Computed values

B in place of Al at the 180° domain wall on (21-30) in wurtzite AlN (an IDB* with a kink every 2½ cells, whose step moves those kinks, at +2% biaxial strain across the polar axis, charge 0, one defect per 82 Å² of wall) was studied in r2SCAN on r2SCAN+rVV10 geometries (remark: not checked against measurements), where its barrier for the wall to step through the defect (easier direction) equals 0.620 eV, its barrier for the wall to step through the defect (harder direction) equals 0.624 eV, its highest overall climb for the wall to pass the defect (easier direction) equals 0.995 eV, its highest overall climb for the wall to pass the defect (harder direction) equals 0.996 eV and its barrier for the same area of wall without the defect equals 0.843 eV.